{"compound": "Si2N2O", "space_group": "Cmc21", "system": "+1% uniaxial strain along [001]", "method": "PET-OMat-S+D3(BJ) (machine-learned potential)", "energy relative to the unstrained cell [meV/atom]": 1.069, "uniaxial stress, positive in tension [GPa]": 2.905}
{"compound": "scandium oxide", "space_group": "R3m, #160", "system": "-0.5% uniaxial strain along [1-100]", "method": "rigid-ion Morse (force field)", "energy relative to the unstrained cell [meV/atom]": 0.098, "uniaxial stress, positive in tension [GPa]": -0.503}
{"compound": "NbW3Se8", "space_group": "Imm2, #44", "system": "-4.5% uniaxial strain along [001]", "method": "PBE+D3(BJ)", "energy relative to the unstrained cell [meV/atom]": 25.29, "uniaxial stress, positive in tension [GPa]": -9.067}
{"compound": "strontium titanate", "space_group": "P4mm, #99", "system": "+1.6% biaxial strain in the (001) plane", "method": "DFT (r2SCAN)", "energy relative to the unstrained cell [meV/atom]": 6.921, "mean in-plane stress, positive in tension [GPa]": 5.618}
{"compound": "Ge4S2SeTe", "space_group": "Pm, #6", "system": "-2% uniaxial strain along [100]", "method": "rev-vdW-DF2", "energy relative to the unstrained cell [meV/atom]": 0.737, "uniaxial stress, positive in tension [GPa]": -0.444}
{"compound": "ordered Hf0.25Ti0.75O2", "space_group": "C222, #21", "system": "+3% biaxial strain in the (010) plane", "method": "MACE-MPA-0+D3(BJ) (machine-learned potential)", "energy relative to the unstrained cell [meV/atom]": 18.40, "mean in-plane stress, positive in tension [GPa]": 8.019}
{"compound": "Ge7C", "space_group": "P3m1", "system": "+1.5% shear strain between [0001] and [1-100]", "method": "DFT (PBEsol)", "energy relative to the unstrained cell [meV/atom]": 0.616, "shear stress [GPa]": 0.654}
{"compound": "titanium dioxide(B)", "system": "+2.4% biaxial strain in the (001) plane", "method": "PET-OMat-S (machine-learned potential)", "energy relative to the unstrained cell [meV/atom]": 13.86, "mean in-plane stress, positive in tension [GPa]": 7.211}
{"compound": "NiW", "space_group": "P4/mmm, #123", "system": "+3.6% shear strain between [100] and [001]", "method": "SevenNet-l3i5 (machine-learned potential)", "energy relative to the unstrained cell [meV/atom]": 8.049, "shear stress [GPa]": 5.400}
{"compound": "Fe3PdN", "space_group": "Pm-3m", "system": "-2.4% biaxial strain in the (001) plane", "method": "MACE-MPA-0 (machine-learned potential)", "energy relative to the unstrained cell [meV/atom]": 10.98, "mean in-plane stress, positive in tension [GPa]": -6.761}
{"compound": "CdAs2", "space_group": "I4122", "system": "+1% biaxial strain in the (001) plane", "method": "PW91", "energy relative to the unstrained cell [meV/atom]": 0.865, "mean in-plane stress, positive in tension [GPa]": 0.508}
{"compound": "KLaTi2O6", "space_group": "Amm2", "system": "+1% uniaxial strain along [001]", "method": "MACE-MPA-0+D3(BJ) (machine-learned potential)", "remark": "doubtful", "energy relative to the unstrained cell [meV/atom]": 0.922, "uniaxial stress, positive in tension [GPa]": 2.232}
{"compound": "Al3P2As", "space_group": "P3m1, #156", "system": "+1.5% biaxial strain in the (10-10) plane", "method": "GFN1-xTB (tight binding)", "energy relative to the unstrained cell [meV/atom]": 3.804, "mean in-plane stress, positive in tension [GPa]": 1.840}
{"compound": "CoRuGeSi", "space_group": "P4mm, #99", "system": "-2% biaxial strain in the (110) plane", "method": "MACE-MPA-0 (machine-learned potential)", "energy relative to the unstrained cell [meV/atom]": 13.32, "mean in-plane stress, positive in tension [GPa]": -8.573}
{"compound": "β-tridymite SiO2", "space_group": "P63/mmc", "system": "-1% biaxial strain in the (0001) plane", "method": "DFT (PBEsol)", "energy relative to the unstrained cell [meV/atom]": 3.273, "mean in-plane stress, positive in tension [GPa]": -2.857}
{"compound": "WMo3S6Se2", "space_group": "P3m1", "system": "+3% biaxial strain in the (0001) plane", "method": "PBE+D3(BJ)", "energy relative to the unstrained cell [meV/atom]": 24.81, "mean in-plane stress, positive in tension [GPa]": 7.207}
{"compound": "sodium iron trifluoride", "space_group": "Cmcm, #63", "system": "+1% biaxial strain in the (010) plane", "method": "MACE-MPA-0 (machine-learned potential)", "energy relative to the unstrained cell [meV/atom]": 0.735, "mean in-plane stress, positive in tension [GPa]": 0.913}
{"compound": "theta-alumina", "system": "+3% biaxial strain in the (001) plane, other dimensions held", "method": "DFT (PBEsol)", "energy relative to the unstrained cell [meV/atom]": 22.19, "mean in-plane stress, positive in tension [GPa]": 12.34}
{"compound": "Ti2Hf3Nb2C7", "space_group": "Imm2", "system": "+1.5% biaxial strain in the (001) plane, other dimensions held", "method": "MACE-MPA-0 (machine-learned potential)", "energy relative to the unstrained cell [meV/atom]": 10.46, "mean in-plane stress, positive in tension [GPa]": 9.360}
{"compound": "Re2FeCu", "space_group": "Pmm2, #25", "system": "-3.6% uniaxial strain along [001]", "method": "MACE-MPA-0 (machine-learned potential)", "energy relative to the unstrained cell [meV/atom]": 12.36, "uniaxial stress, positive in tension [GPa]": -7.928}
{"compound": "TiTaO4", "space_group": "I-4m2, #119", "system": "-1% uniaxial strain along [100]", "method": "MACE-MPA-0 (machine-learned potential)", "energy relative to the unstrained cell [meV/atom]": 0.112, "uniaxial stress, positive in tension [GPa]": -0.383}
{"compound": "Mo7CrN8", "space_group": "Pmm2, #25", "system": "+2.4% biaxial strain in the (001) plane", "method": "DFT (PBEsol)", "remark": "doubtful", "energy relative to the unstrained cell [meV/atom]": 26.15}
{"compound": "wurtzite boron nitride", "system": "-2.25% biaxial strain in the (0001) plane", "method": "DFT (PBEsol)", "energy relative to the unstrained cell [meV/atom]": 22.06, "mean in-plane stress, positive in tension [GPa]": -27.07}
{"compound": "HfSiC2", "space_group": "R3m, #160", "system": "+1.12% shear strain between [11-20] and [1-100]", "method": "DFT (LDA)", "energy relative to the unstrained cell [meV/atom]": 0.503, "shear stress [GPa]": 1.130}